DFT results

SiH3Cl coadsorbed with a pre-existing CH3CH(CH3)O adlayer (4.4 per nm²) on Si-terminated C54-TiSi2(111), A = 1.36 nm² | optB88-vdW//rev-vdW-DF2 (remark: the same calculation in rev-vdW-DF2 missed its lab check on clean surfaces; the surface itself rearranges; the layer rearranges into a lower form than its reference; an adsorbed state may be short-lived; a pose with a barely broken bond is lower; the search may have missed a lower arrangement of the layer) | adsorption energy difference from the bare surface (positive if weaker) 0.03 eV
RuCl2(CO)3 adsorbed on the Ru(0001) surface precovered with 15.7 × 10^14 Zn atoms/cm², A = 1.02 nm² | r2SCAN+rVV10//rev-vdW-DF2 (remark: the same calculation in rev-vdW-DF2 missed its lab check on clean surfaces; it may split as it lands; an adsorbed state may be short-lived) | adsorption energy difference from the bare surface (positive if weaker) 2.71 eV
MoO2Br2 on tetragonal MoSi2(112), Si-terminated, precovered with CH3 (6.5 nm⁻²), A = 1.24 nm² | r2SCAN+rVV10//rev-vdW-DF2 (remark: the same calculation in rev-vdW-DF2 missed its lab check on clean surfaces; the surface itself rearranges; the layer rearranges into a higher form than its reference, and a lower one may exist; it may split as it lands; an adsorbed state may be short-lived; the layer has a lower arrangement that the search missed; may include a further rebuilding of the surface) | adsorption energy difference from the bare surface (positive if weaker) 1.47 eV
SiH3 adsorbed on Si-terminated MnP-type RhSi(011) (axes b < a < c) precovered with 4.4 PF3 per nm², 1.58 nm² cell | RPBE//rev-vdW-DF2 (remark: the same calculation in rev-vdW-DF2 missed its lab check on clean surfaces; an adsorbed state may be short-lived) | adsorption energy difference from the bare surface (positive if weaker) 1.04 eV
NH2NH adsorbed on Ir(111) precovered with 2.5 Me-amd per nm², 1.61 nm² cell, Me-amd: N,N'-dimethylacetamidinate | r2SCAN+rVV10//rev-vdW-DF2 (remark: the same calculation in rev-vdW-DF2 missed its lab check on clean surfaces; the clean surface's cell may differ in width) | adsorption energy difference from the bare surface (positive if weaker) 0.60 eV
CH3CH2I adsorbed on Mo(110) precovered with 2.3 (Cp) per nm², 1.75 nm² cell | optB88-vdW//rev-vdW-DF2 (remark: the same calculation in rev-vdW-DF2 missed its lab check on clean surfaces; the clean surface's cell may differ in width) | adsorption energy difference from the bare surface (positive if weaker) 0.05 eV
OH adsorbed on the (111) face of rhodium with an existing adlayer of 1.9 EtCp/nm², A = 1.57 nm² | r2SCAN+rVV10//rev-vdW-DF2 (remark: the same calculation in rev-vdW-DF2 missed its lab check on clean surfaces; the slab's lower magnetic state isn't used; the clean surface's cell may differ in width) | adsorption energy difference from the bare surface (positive if weaker) 0.02 eV
Si3H8 adsorbed on Si-terminated IrSi(011) (axes b < a < c) precovered with 4.4 PF3 per nm², A = 1.57 nm² | RPBE//rev-vdW-DF2 (remark: the same calculation in rev-vdW-DF2 missed its lab check on clean surfaces; an adsorbed state may be short-lived; it may split as it lands; it binds differently on the clean surface) | adsorption energy difference from the bare surface (positive if weaker) -0.22 eV
CCHCHCHCC on Si-terminated tetragonal WSi2(112) with 14.5 preadsorbed Si atoms/nm², A = 1.24 nm² | rev-vdW-DF2 (remark: this method missed its lab check on clean surfaces; the surface itself rearranges; the layer rearranges into a higher form than its reference, and a lower one may exist; the search may have missed a lower arrangement of the layer; the clean surface was searched harder than the layer) | adsorption energy difference from the bare surface (positive if weaker) 0.18 eV
Al(CH3)3 adsorbed on (111)-oriented, Al/Sc-terminated Al3Sc after prior adsorption of 5.2 I atoms per nm², A = 1.16 nm² | RPBE//rev-vdW-DF2 (remark: the same calculation in rev-vdW-DF2 missed its lab check on clean surfaces; it binds differently on the clean surface) | adsorption energy difference from the bare surface (positive if weaker) 0.62 eV
Co(CO)3(NO) adsorbed on (100)-oriented, Co/Si-terminated CoSi after prior adsorption of 4.3 I atoms per nm², A = 1.17 nm² | RPBE//rev-vdW-DF2 (remark: the same calculation in rev-vdW-DF2 missed its lab check on clean surfaces; the surface itself rearranges; an adsorbed state may be short-lived; a pose with a barely broken bond is lower; it may split as it lands) | adsorption energy difference from the bare surface (positive if weaker) 1.16 eV
SiH4 adsorbed on the Si-terminated NiSi2(111) surface pre-covered by 15.6 Ni nm⁻², A = 1.15 nm² | r2SCAN+rVV10//rev-vdW-DF2 (remark: the same calculation in rev-vdW-DF2 missed its lab check on clean surfaces; it binds differently on the clean surface) | adsorption energy difference from the bare surface (positive if weaker) -1.81 eV
SiHCl3 adsorbed on the Ni/Si-terminated (111) surface of NiSi precovered with 1.3 iPr-amd per nm², 1.54 nm² cell, iPr-amd: N,N'-diisopropylacetamidinate | rev-vdW-DF2 (remark: this method missed its lab check on clean surfaces; the clean surface's cell may differ in width) | adsorption energy difference from the bare surface (positive if weaker) -0.07 eV
Si2Cl6 on Si-precovered (13.4 nm⁻²) Ni-terminated δ-Ni2Si(100), b<a<c, A = 1.05 nm² | r2SCAN+rVV10//rev-vdW-DF2 (remark: the same calculation in rev-vdW-DF2 missed its lab check on clean surfaces; it binds differently on the clean surface) | adsorption energy difference from the bare surface (positive if weaker) 0.73 eV
AlH3(N(CH3)3) adsorbed on Al/Ni-terminated NiAl(110) precovered with 3.0 Me-amd per nm², 1.64 nm² cell, Me-amd: N,N'-dimethylacetamidinate | optB88-vdW//rev-vdW-DF2 (remark: the same calculation in rev-vdW-DF2 missed its lab check on clean surfaces; the clean surface's cell may differ in width; it binds differently on the clean surface) | adsorption energy difference from the bare surface (positive if weaker) 1.26 eV
Rh(CH2CHCH2) adsorbed on the Al/Rh-terminated (110) surface of RhAl precovered with Al at 11.9 nm⁻², A = 1.01 nm² | RPBE//rev-vdW-DF2 (remark: the same calculation in rev-vdW-DF2 missed its lab check on clean surfaces; it binds differently on the clean surface) | adsorption energy difference from the bare surface (positive if weaker) -2.19 eV